We ran B3LYP-D4/C-PCM on the intermediate in the aqueous cleavage of the Si-C bond of Si(OSiH3)2(OH)-CH3 (a cluster model of a low-k organosilicate) by water (helped by NH3) (3 further explicit waters, etchant at 1 mol/L, associative path; at this point: adduct) and found that its Si–C distance to the leaving group is 1.878 Å.

When the TS for the homogeneous vapor-phase exchange of ligands that converts Co(CH<sub>2</sub>CHCH<sub>2</sub>)(CO)<sub>3</sub> and SiCl<sub>4</sub> into CoCl(CO)<sub>3</sub> and SiCl<sub>3</sub>CH<sub>2</sub>CHCH<sub>2</sub> (triplet path, step 2 of 2) is calculated with ωB97X-D3(BJ), the r(Si–C) for the bond made in the reaction is 1.93 Å and the Mayer bond order for the silicon–carbon bond established in the course of the reaction is 1.04.

When the second transition state in the aqueous cleavage of the Si-C bond of Si(OH)2-CH2 in the ring Si(OH)2CH2(SiH2CH2) (a cluster model of SiC or SiCO) by F⁻ (3 further explicit waters, etchant at 1 mol/L, associative path; at this point: Si-C breaks and H transfer) is calculated with B3LYP-D4/C-PCM, the Si–C distance to the leaving group is 2.669 Å and the imaginary frequency magnitude is 195 1/cm.

We ran ωB97X-D3(BJ) on the gas-phase ligand exchange SiH<sub>2</sub>(CH<sub>3</sub>)<sub>2</sub> + SiH<sub>4</sub> → 2 SiH<sub>3</sub>CH<sub>3</sub> and found that its r(Si–C) of the reacting bond in the first reactant is 1.87 Å, its Mayer bond index for the Si-C bond that reacts in the first reactant is 1.10, its q<sub>Hirshfeld</sub>(Si) in the first reactant is 0.34 e, its r(Si-H) for the reacting bond of reactant 2 is 1.48 Å, its Mayer bond order (MBO) of the reactive Si–H bond in the second reactant is 0.96 and its Hirshfeld partial charge on the Si atom of the second reactant is 0.29 e.